Calculated properties

HSE06 on r²SCAN geometries gives an O atom (bonded to 2 Ga and 1 Zn; 3.82 Å from the defect) (the lower in coupling of 2 such) at interstitial H (charge +1; as a hydroxyl; nearest metals Zn at 2.3 Å, Zn at 2.5 Å, Zn at 2.5 Å, In at 2.6 Å and Ga at 2.7 Å) in amorphous phase of In-Ga-Zn-O with 1:1:4 cation stoichiometry (remark: such values missed their lab check; a learned potential made the glass) a quadrupole coupling C_Q of ¹⁷O of 3.84 MHz. LAK on r²SCAN geometries gives an O atom (bonded to 2 In and 1 Zn; 2.97 Å from the defect) at an O vacancy holding one H (charge +1; as H on metal; the missing O was bonded to 2 In and 2 Zn; nearest metals Zn at 1.8 Å, Zn at 1.9 Å, In at 2.0 Å, In at 2.6 Å and In at 3.7 Å) in amorphous phase of In-Ga-Zn-O with 4:2:3 cation stoichiometry (remark: such values missed their lab check; a learned potential made the glass) a quadrupole coupling C_Q of ¹⁷O of -4.76 MHz. HSE06 on r²SCAN geometries predicts that an O atom (bonded to 1 In and 2 Ga; 2.69 Å from the defect) at an O vacancy holding two H (charge 0; as two H on metals; the missing O was bonded to 2 In, 1 Ga and 1 Zn; nearest metals In at 1.6 Å, Ga at 1.8 Å, Zn at 2.7 Å, In at 3.3 Å and Ga at 3.8 Å) in amorphous phase of In-Ga-Zn-O with 1:3:2 cation stoichiometry (remark: such values missed their lab check; a learned potential made the glass; the structure isn't a minimum in HSE06; includes a lasting rearrangement of the glass) has a quadrupole coupling C_Q of ¹⁷O of 4.39 MHz. r2SCAN predicts that an O atom (bonded to 1 Ga and 2 Zn; 2.16 Å from the defect) at interstitial H (charge -1; as a hydroxyl; nearest metals Ga at 2.5 Å, Ga at 2.6 Å, Zn at 2.7 Å, Zn at 2.7 Å and Zn at 3.0 Å) in amorphous phase of In-Ga-Zn-O with 2:1:2 cation stoichiometry (remark: such values missed their lab check; a learned potential made the glass; it may ionize in a larger cell; metals trap two of the electrons, and in HSE06 such forms are almost never as stable as charge +1; includes a lasting rearrangement of the glass) has a quadrupole coupling C_Q of ¹⁷O of 5.12 MHz and a field-gradient asymmetry η of 0.67.